| compound | system | method | remark | result |
|---|---|---|---|---|
| reaction CHCHCHCHCCH* → CHCHCH* + CHCCH* on Si-terminated PtSi(011) (axes b < a < c) | - | optB88-vdW//rev-vdW-DF2 | the same calculation in rev-vdW-DF2 missed its lab check | Ea from the adsorbed reactant 1.49 eV |
| surface reaction NH_ad → H_ad + N_ad on Rh(111) in the presence of 13.9 preadsorbed F per nm² | supercell area of 1.01 nm² | rev-vdW-DF2 | this method missed its lab check on clean surfaces' barriers | Ea from the adsorbed reactant 1.99 eV; transition-state energy relative to that on the clean surface, both referenced to the gas phase 2.32 eV |
| elementary step SiH₂* → SiH* + H* on the Si-terminated (011) surface of MnP-type RhSi (axes b < a < c) | - | r²SCAN+rVV10//rev-vdW-DF2 | the same calculation in rev-vdW-DF2 missed its lab check; the saddle has no imaginary mode on a rigid slab | Ea from the adsorbed reactant 0.49 eV |
| the reaction Al(dmap)Cl2* → Al(dmap)Cl* + Cl* on Al-terminated θ-CuAl2(001) | dmap: 1-dimethylamino-2-propoxide | rev-vdW-DF2 | this method missed its lab check | Ea from the adsorbed reactant 0.35 eV; apparent activation energy relative to the gas-phase reactant -1.50 eV |
| dissociation of adsorbed N₂H₄ into 2 adsorbed NH₂ on Mo(110) at a Cl precoverage of 8.9 nm⁻² | supercell area of 1.12 nm² | r²SCAN+rVV10//rev-vdW-DF2 | the same calculation in rev-vdW-DF2 missed its lab check on clean surfaces' barriers; the layer rearranges into a higher form than its reference, and a lower one may exist | Ea from the adsorbed reactant 0.73 eV; ETS − E(separately adsorbed products) 2.40 eV; transition-state energy relative to that on the clean surface, both referenced to the gas phase 1.74 eV |
| reaction SiH2N(CH3)2* → N(CH3)2* + SiH2* on Si/Ti-terminated C54-TiSi2(131) (axes a < b < c) | - | RPBE//rev-vdW-DF2 | - | Ea from the adsorbed reactant 0.25 eV |
| SiClF* ⟶ SiF* + Cl* at the Si-terminated (011) facet of IrSi (lattice constants b < a < c) | - | r²SCAN+rVV10//rev-vdW-DF2 | the same calculation in rev-vdW-DF2 missed its lab check | Ea from the adsorbed reactant 0.51 eV |
| SiO* dissociation to O* and Si* on the Ru(101̄5) surface | - | RPBE//rev-vdW-DF2 | the saddle has no imaginary mode on a rigid slab | Ea from the adsorbed reactant 1.13 eV; apparent activation energy relative to the gas-phase reactant -2.37 eV |
| N(CH₃)₂ ligand loss, Al(N(CH₃)₂)F₂* → AlF₂* + N(CH₃)₂*, on the Al/Co-terminated (110) face of CoAl | - | rev-vdW-DF2 | this method missed its lab check | Ea from the adsorbed reactant 0.67 eV; apparent activation energy relative to the gas-phase reactant -1.56 eV |
| C₂H₅* dissociation to C₂H₄* and H* on the Mo/N termination of β-Mo₂N(001) | - | RPBE//rev-vdW-DF2 | - | Ea from the adsorbed reactant 0.57 eV |
| reaction W((CH3)3CN)2* → W((CH3)3CN)* + (CH3)3CN* on Si-terminated tetragonal WSi2(112) | - | RPBE//rev-vdW-DF2 | a much lower path may exist | Ea from the adsorbed reactant 1.57 eV |
| the reaction CH3NH* → CH3* + NH* on Al/Rh-terminated RhAl(110) | - | rev-vdW-DF2 | this method missed its lab check | Ea from the adsorbed reactant 1.66 eV |
| the reaction cyclo[CCHCH(O)CHCHCH]* → cyclo[CCH(O)CHCCHCH]* + H* on W(110) | - | r²SCAN+rVV10//rev-vdW-DF2 | the same calculation in rev-vdW-DF2 missed its lab check | Ea from the adsorbed reactant 1.16 eV |
| CH₃NH* → CH₂NH* + H* on the Sc/Si-terminated ScSi(010) surface (lattice constants c < a < b) | - | RPBE//rev-vdW-DF2 | - | Ea from the adsorbed reactant 1.42 eV |
| decomposition of chemisorbed or physisorbed CH₃OH to surface-bound CH₂OH and H on Co/Si-terminated CoSi(100) | - | rev-vdW-DF2 | this method missed its lab check | Ea from the adsorbed reactant 0.96 eV; apparent activation energy relative to the gas-phase reactant 0.12 eV |
| reaction SiN(C(CH3)(NCH(CH3)2))(CH(CH3)2)* → iPr-amd* + Si* on Si-terminated NiSi2(111) | iPr-amd: N,N'-diisopropylacetamidinate | r²SCAN+rVV10//rev-vdW-DF2 | the same calculation in rev-vdW-DF2 missed its lab check | Ea from the adsorbed reactant 1.14 eV |